Calculated properties

At the r²SCAN level, NaH<sub>3</sub>Se<sub>2</sub>O<sub>6</sub> (sodium trihydrogen selenite) [No. 14] (remark: has imaginary modes) shows a most imaginary phonon frequency of -736 cm-1, a phonon cut-off frequency ν<sub>max</sub> of 2830 cm-1 and a highest Γ-point LO phonon wavenumber of 2830 cm-1.
At the r²SCAN + SOC level, CuInP2Se6 [P-31c] (remark: The undoped crystal's own electrons and holes change the coefficient by 10 μV/K or more up to 10¹⁹ per cm³ at 600 K and up to 10²⁰ at 900 K, and the second set's often at heavier doping and lower temperature too. Those values, of which some even have their sign reversed, hang on the gap, and on giving electrons and holes the same relaxation time. r2SCAN usually makes a gap too narrow. HSE06 gives these bands a gap of 1.22 eV) shows an a-axis electrical conductivity per relaxation time σ/τ of the undoped material at 300 K of 0.00015 ×10¹⁸ per Ω m s, an a-axis electrical conductivity per relaxation time σ/τ of the undoped material at 600 K of 0.079 ×10¹⁸ per Ω m s, an a-axis electrical conductivity per relaxation time σ/τ of the undoped material at 900 K of 0.75 ×10¹⁸ per Ω m s, an undoped conductivity σ along lattice vector c divided by scattering time τ at 300 K of 7.7e-05 ×10¹⁸ per Ω m s, an undoped conductivity σ along lattice vector c divided by scattering time τ at 600 K of 0.041 ×10¹⁸ per Ω m s and an undoped conductivity σ along lattice vector c divided by scattering time τ at 900 K of 0.38 ×10¹⁸ per Ω m s.
According to HSE06 + SOC, p-type conduction in TlP<sub>5</sub> (thallium pentaphosphide) [No. 26] has a maximum power factor per unit relaxation time (PF/τ) at 300 K of 12 ×10¹⁰ W/(m K² s), a maximum power factor per unit relaxation time (PF/τ) at 600 K of 27 ×10¹⁰ W/(m K² s) and a maximum power factor per unit relaxation time (PF/τ) at 900 K of 35 ×10¹⁰ W/(m K² s).
According to r²SCAN, Cr<sub>4</sub>FeCuSe<sub>4</sub>S<sub>4</sub> [No. 216] (T = 600 K) has a median mean free path of heat-carrying phonons of 38 nm, a thermal-conductivity-weighted median phonon group velocity of 2.7 km/s and a τ<sub>median</sub> of heat-conducting phonons of 12 ps.
At the r²SCAN level, CaSn3S4 [Pm] shows a refractive index for light polarized at θ = 11° from z and φ = 180° from x of 3.462, a refractive index for light polarized at θ = 79° from z and φ = 0° from x of 3.686 and a n<sub>b</sub> of 3.839.
According to r²SCAN+rVV10, Y<sub>2</sub>SeS<sub>2</sub> [No. 71] has a vibrational free energy at 50 K of 33 meV per atom, a vibrational free energy at 100 K of 29 meV per atom, a vibrational free energy at 200 K of 11 meV per atom, a vibrational free energy at 298 K of -18 meV per atom, a vibrational free energy at 600 K of -150 meV per atom and a vibrational free energy at 1000 K of -383 meV per atom.
At the HSE06 + SOC level, p-type conduction in Al<sub>2</sub>Ba<sub>3</sub>S<sub>6</sub> [No. 15] shows a maximum power factor per unit relaxation time (PF/τ) at 300 K of 4.7 ×10¹⁰ W/(m K² s), a maximum power factor per unit relaxation time (PF/τ) at 600 K of 7.5 ×10¹⁰ W/(m K² s) and a maximum power factor per unit relaxation time (PF/τ) at 900 K of 9.4 ×10¹⁰ W/(m K² s).
According to r²SCAN+U, Mg2MnSbO6 [P1] has an rms displacement of Sb along the a axis at 298 K of 0.051 Å, a u<sub>rms</sub>(Sb) along b at 298 K of 0.051 Å, a root-mean-square displacement of antimony along the c axis at 298 K of 0.052 Å, an rms displacement of O along the a axis at 298 K of 0.069 Å, a u<sub>rms</sub>(O) along b at 298 K of 0.068 Å and a root-mean-square displacement of oxygen along the c axis at 298 K of 0.071 Å.